the Al adatom on Al-terminated D019 Al3Y(10-11), ideal cut, lowest-energy termination; DFT-r2SCAN (remark: not checked against measurements; this ideal face wouldn't be stable in equilibrium); ΔE_f^eff vs. stoichiometric bulk at 300 °C: 0.06 eV